diamond cubic Si (Fd-3m), interstitial H next to interstitial N, charge 0, C1 symmetry; RPBE at r²SCAN's lattice (remark: the structure may be metastable in r2SCAN); bond length N-H (at the defect, 64-site cell, one k-point): 1.024 Å
amorphous Si3N4 with 4.3 NH2 and 4.3 NH per nm², surface N atom (bonded to 2 H and Si, and to Ga of the adsorbate; 0.9 Å below the adsorbate-free surface's top heavy atom) beside intact adsorbed GaMe3, coverage 0.86 per nm²; r²SCAN+rVV10 (remark: one small patch, and a learned potential made the glass; the surface is metastable, as it has a lower form); bond length N-H: 1.02 Å; bond length N-Si: 1.80 Å; bond length N-Ga (to the adsorbate): 2.15 Å
silanol-terminated SiO₂ (α-cristobalite, (101) face) with 4.9 single ≡Si–OH sites per nm², N atom (in a molecule with no bond to the surface; bonded to H, C and Si; accepting an H bond from O, donating an H bond to O; one of 2 alike) of intact adsorbed SiH2(NHtBu)2, 0.61 nm⁻² coverage; r²SCAN+rVV10; bond length N-H: 1.02 Å; bond length N-C: 1.49 Å; bond length N-Si: 1.73 Å; hydrogen-bond length from H to its acceptor (accepted from O): 1.87 Å; hydrogen-bond length from H to its acceptor (donated to O): 2.10 Å; height above the adsorbate-free surface's top heavy atom: 1.8 Å
AlN(10-10), with one NH2 on each top Al and one H on each top N, surface N atom (bonded to H and Al, and to Hf of the adsorbate; accepting an H bond from N; level with the adsorbate-free surface's top heavy atom) beside the adsorbed product of the step N-H* + Hf(NMe2)4 → N-Hf(NMe2)3* + HNMe2, coverage 1.08 per nm²; r²SCAN+rVV10 (remark: the product may have lower forms); bond length N-H: 1.02 Å; bond length N-Al: 1.81 Å; bond length N-Hf (to the adsorbate): 2.09 Å; hydrogen-bond length from H to its acceptor (accepted from N): 2.28 Å
bare (0001)-oriented ruthenium surface, N atom (in NH2; bonded to 2 H, and to 2 Ru of the surface) of the adsorbed product of the step NH3 → NH2* + H* (NH3 dissociates at a bond to H), 0.99 nm⁻² coverage; r²SCAN+rVV10 (remark: the product may have lower forms); bond length N-H: 1.02 Å; shortest bond length N-Ru (to the surface): 2.09 Å; longest bond length N-Ru (to the surface): 2.11 Å; height above the adsorbate-free surface's top heavy atom: 1.7 Å